First-principles data

L12 TiPt3 (space group Pm-3m), Cr substituting for Ti, 1 in 8; r2SCAN (remark: doubtful); D(E) averaged from about 0.4 eV below to about 0.4 eV above E_F: 0.502 states/eV per atom